DFT results

tetragonal B4P2AsSb (P-4m2, No. 115) by PET-OMat-S (machine-learned potential) -> wavenumber of the lowest-lying optical phonon at the Brillouin zone centre (negative if imaginary) 127.3 1/cm, mean κ_lat (T = 300 K) 178.8 W/(m·K), lattice contribution to the thermal conductivity normal to the c axis at 300 K 216.3 W/(m·K), c-axis phonon thermal conductivity κ_ph at T = 300 K 103.9 W/(m·K), directionally averaged lattice thermal conductivity at 300 K without isotope scattering 212.2 W/(m·K)
rhombohedral Pb5SeTe4 (R-3m, No. 166) by optB86b-vdW (remark: doubtful: it includes the strain energy of another functional's geometry) -> formation energy per atom -0.43 eV per atom
CsAlC2O6 (R-3) by SevenNet-0 (machine-learned potential) -> modulus of rigidity (Hill average) 26.45 GPa, polycrystalline Young's modulus (Hill) 66.67 GPa, C11 136.8 GPa, C12 20.47 GPa, C13 23.75 GPa, C33 50.16 GPa
tetragonal Ag2InGa (P4/mmm, No. 123), lattice parameters set to Mg2InGa values by DFT (r2SCAN) -> average nearest-neighbour interatomic distance 2.972 angstrom, average Ag-site bond length (12 nearest neighbors) 3.085 angstrom
rhombohedral InGa4P2As3 (R3m, No. 160), under biaxial strain of +1.2% in the (0001) plane by MACE-MPA-0 (machine-learned potential) (remark: without LO-TO splitting) -> highest Γ-point phonon frequency 346 1/cm
orthorhombic MoPt2 (Immm, No. 71), under biaxial strain of -0.8% in the (100) plane by OFR2 -> computed bandgap 0.00 eV
rhombohedral MgZn4S4Se (R3m, No. 160), (0001) plane strained biaxially by +3%, remaining dimensions unchanged by DFT (PBEsol) -> E(ε) − E(0) 17.90 meV/atom, half-trace of the in-plane stress tensor (compression negative) 4.374 GPa
monoclinic HfMoSn2S8 (C2/m, No. 12), (010) plane strained biaxially by +1.5%, remaining dimensions unchanged by DFT (PBEsol) -> wavenumber of the lowest-lying optical phonon at the Brillouin zone centre (negative if imaginary) -87.77 1/cm
cubic CdThF6 (Fm-3m, No. 225) by optB86b-vdW -> computed bandgap 5.43 eV
Mo4GeSn3 (P-43m) by DFT (PBEsol) -> V/N 27.3 Å³/atom
monoclinic Hg2Cu3 (C2/m, No. 12) by hybrid DFT (HSE06) -> computed bandgap 0.00 eV
orthorhombic VPd (Pmma, No. 51), +0.75% [100] uniaxial strain by hybrid DFT (HSE06) -> computed bandgap 0.00 eV
cubic SrMg5 (F-43m, No. 216) by DFT-LDA -> formation energy per atom -0.03 eV per atom
hexagonal NaBeAs (P-6m2, No. 187) by PET-OMAD-S (machine-learned potential) -> formation energy per atom -0.36 eV per atom
orthorhombic BiNbO4 (Cmc2_1, No. 36) by DFT (r2SCAN) (remark: doubtful) -> CBM effective mass 1.02 m_0
orthorhombic LaLuAg2Cu2Zn6 (Imm2, No. 44) by DFT (r2SCAN) -> longest Lu bond length in the first coordination shell 2.997 angstrom
rhombohedral Pb2CdSnS4 (R-3m, No. 166) by BEEF-vdW -> V/N 25.5 Å³/atom
monoclinic Ti3S5Se (Cm, No. 8) by rev-vdW-DF2 (remark: doubtful: it includes the strain energy of another functional's geometry) -> formation energy per atom -1.46 eV per atom
trigonal SrMgNI (P-3m1, No. 164) by DFT (PBEsol) -> wavenumber of the lowest-lying optical phonon at the Brillouin zone centre (negative if imaginary) 45.90 1/cm
tetragonal Ca4In (I4/m, No. 87) by PET-OMAD-S (machine-learned potential) (remark: without LO-TO splitting) -> highest Γ-point phonon frequency 157 1/cm
monoclinic Cs2KRbAg2P2 (Pm, No. 6) by DFT (r2SCAN) -> formation energy per atom -0.42 eV per atom
tetragonal SrNiAlGe2 (I4mm, No. 107) by BEEF-vdW -> DOS within ~0.2 eV of E_F 0.369 states/eV per atom
tetragonal La2InCd (P4/mmm, No. 123) by PET-MAD-S 1.6 (machine-learned potential) (remark: without LO-TO splitting) -> highest Γ-point phonon frequency 107 1/cm
tetragonal VMoN (P4/nmm, No. 129), lattice parameters set to TaMoN values by HISS+SOC -> computed bandgap 0.00 eV